Calculated properties

Calculations on yttrium zirconate pyrochlore with a search for surface states (r2SCAN) (remark: a learned potential puts a cut that couldn't be used 0.30 J/m² lower) yield a theoretical extent of unoccupied surface states into the band gap of 0.82 eV, a theoretical extent of occupied surface states into the band gap of 0.71 eV and a theoretical portion of the bandgap spanned by surface states of 1.53 eV.
With a search for surface states (r2SCAN+rVV10), we obtain for Ag2GeTe2S [Cmc21, orthorhombic] (remark: a narrow gap among heavy atoms, without spin-orbit coupling) a theoretical extent of unoccupied surface states into the band gap of 0.00 eV, a theoretical extent of occupied surface states into the band gap of 0.00 eV and a theoretical portion of the bandgap spanned by surface states of 0.00 eV.
With a search for surface states (r2SCAN), we obtain for Be2Si2As3P [C2, monoclinic] (remark: may differ on a face or cut of like energy) a theoretical extent of unoccupied surface states into the band gap of 0.67 eV, a theoretical extent of occupied surface states into the band gap of 0.00 eV and a theoretical portion of the bandgap spanned by surface states of 0.67 eV.
With a search for surface states (r2SCAN+rVV10), we obtain for CdZnBe2Te4 [Pmn21, orthorhombic] (remark: may differ on a face or cut of like energy) a theoretical extent of unoccupied surface states into the band gap of 0.00 eV, a theoretical extent of occupied surface states into the band gap of 0.00 eV and a theoretical portion of the bandgap spanned by surface states of 0.00 eV.
With a search for surface states (r2SCAN), we obtain for ZnInAl4As5Te [Pmn21, orthorhombic] a theoretical extent of unoccupied surface states into the band gap of 0.03 eV, a theoretical extent of occupied surface states into the band gap of 0.00 eV and a theoretical portion of the bandgap spanned by surface states of 0.03 eV.
Calculations on BaPbS2 [R-3m, rhombohedral] with a search for surface states (r2SCAN+rVV10) (remark: may differ on a face or cut of like energy) yield a theoretical extent of unoccupied surface states into the band gap of 0.00 eV, a theoretical extent of occupied surface states into the band gap of 0.00 eV and a theoretical portion of the bandgap spanned by surface states of 0.00 eV.
Calculations on calcium hydride [Fm-3m, cubic] with a search for surface states (r2SCAN) yield a theoretical extent of unoccupied surface states into the band gap of 0.00 eV, a theoretical extent of occupied surface states into the band gap of 0.00 eV and a theoretical portion of the bandgap spanned by surface states of 0.00 eV.
Calculations on lead iodide [Pnnm, orthorhombic] with a search for surface states (r2SCAN+rVV10) (remark: may differ on a face or cut of like energy) yield a theoretical extent of unoccupied surface states into the band gap of 0.00 eV, a theoretical extent of occupied surface states into the band gap of 0.12 eV and a theoretical portion of the bandgap spanned by surface states of 0.12 eV.
With a search for surface states (r2SCAN+rVV10), we obtain for CdBeSe2 [Pna21, orthorhombic] (remark: may differ on a face or cut of like energy) a theoretical extent of unoccupied surface states into the band gap of 0.00 eV, a theoretical extent of occupied surface states into the band gap of 0.00 eV and a theoretical portion of the bandgap spanned by surface states of 0.00 eV.
Calculations on Tl4In3AlS8 [P63/mmc, hexagonal] with a search for surface states (r2SCAN+rVV10) (remark: a narrow gap among heavy atoms, without spin-orbit coupling) yield a theoretical extent of unoccupied surface states into the band gap of 0.00 eV, a theoretical extent of occupied surface states into the band gap of 0.00 eV and a theoretical portion of the bandgap spanned by surface states of 0.00 eV.
Calculations on cadmium silicon arsenide [Pna21, orthorhombic] with a search for surface states (r2SCAN) (remark: may differ on a face or cut of like energy) yield a theoretical extent of unoccupied surface states into the band gap of 0.03 eV, a theoretical extent of occupied surface states into the band gap of 0.00 eV and a theoretical portion of the bandgap spanned by surface states of 0.03 eV.
With a search for surface states (r2SCAN+rVV10), we obtain for CdAl2Te4 [Pc, monoclinic] a theoretical extent of unoccupied surface states into the band gap of 0.12 eV, a theoretical extent of occupied surface states into the band gap of 0.36 eV and a theoretical portion of the bandgap spanned by surface states of 0.48 eV.
Calculations on Ag2Al6AsP3S4 [P2/m, monoclinic] with a search for surface states (r2SCAN) (remark: may differ on a face or cut of like energy) yield a theoretical extent of unoccupied surface states into the band gap of 0.00 eV, a theoretical extent of occupied surface states into the band gap of 0.00 eV and a theoretical portion of the bandgap spanned by surface states of 0.00 eV.
Calculations on Be2Ga5P5Se2 [Imm2] with a search for surface states (r2SCAN) yield a theoretical extent of unoccupied surface states into the band gap of 0.00 eV, a theoretical extent of occupied surface states into the band gap of 0.00 eV and a theoretical portion of the bandgap spanned by surface states of 0.00 eV.
With a search for surface states (r2SCAN), we obtain for BeAl2SiP4 [I-4, tetragonal] a theoretical extent of unoccupied surface states into the band gap of 0.49 eV, a theoretical extent of occupied surface states into the band gap of 0.01 eV and a theoretical portion of the bandgap spanned by surface states of 0.49 eV.
With a search for surface states (r2SCAN), we obtain for InAlO3 [Pna21, orthorhombic] (remark: may differ on a face or cut of like energy; a learned potential puts a cut that couldn't be used 0.26 J/m² lower) a theoretical extent of unoccupied surface states into the band gap of 0.58 eV, a theoretical extent of occupied surface states into the band gap of 0.64 eV and a theoretical portion of the bandgap spanned by surface states of 1.22 eV.